crystal & space group & system & method & remark & result & experiment \\
\hline
ice VIII (H2O) & - & nitrogen substitutional on oxygen, with 6.25% nitrogen & PBE+D3 & - & computed width of the largest electronic gap close to EF 4.774 eV; computed E_LUMO − E_HOMO 0.000 eV & undoped H2O (ice, P63/mmc): optical gap = 7.4 eV (ultraviolet absorption edge) \\
TiSi & Cmmm & As substituting for Si, under +0.8% of biaxial strain in the (010) plane, 1 in 16 & PBE & - & electronic density of states near the Fermi level (within about 0.4 eV) 0.605 states/eV per atom & - \\
trigonal Sn3Ge5 & P3m1 & neutral tin vacancy (site 3 of 3), 32-atom simulation cell, Sn-rich chemical potentials & PBEsol & doubtful & ΔEf 2.08 eV & - \\
orthorhombic NiFeB2 & Amm2 & (010)-oriented surface, t_film = 4.4 Å & MACE-MPA-0 (machine-learned potential) & - & surface energy per unit area 2.51 J/m2 & - \\
C14 Mn2Sc & P6_3/mmc & - & PBEsol & - & electronic density of states near the Fermi level (within about 0.4 eV) 1.161 states/eV per atom & - \\
cubic HfSiO4 & F-43m & (110)-oriented surface, t_film = 5.8 Å & PBEsol & - & surface energy per unit area 1.54 J/m2 & - \\
GaSb & - & (110) film, about 9 Å thick & LDA & - & computed smallest valence-to-conduction band gap at the same k-point 0.759 eV & - \\
PbCdSSe & R3m & (11-20) surface, 8.3 Å film & PBE & - & computed smallest valence-to-conduction band gap at the same k-point 1.809 eV & - \\
rhombohedral ScYO3 & R3c & neutral yttrium vacancy, cell size N_atoms = 30 & PBEsol & - & average outward breathing displacement of the defect's nearest neighbours 0.327 Å; max. displacement of host atoms 0.389 Å & - \\
tetragonal LaSi2NbO8 & I-4m2 & (100)-oriented surface, t_film = 6.9 Å & PBEsol & - & mean nearest-neighbour distance 1.732 Å; film thickness (nucleus to nucleus) 5.990 Å; shortest nearest-neighbor distance 1.585 Å & - \\
InGaS2 & - & neutral Ga vacancy in a sheet, 36-atom cell & PBE+D3 & doubtful & work function 6.01 eV & - \\
tetragonal Hf2LaKO6 & I-42m & (100)-oriented surface, t_film = 11.4 Å & HSE06 & - & computed energy band gap 5.27 eV & - \\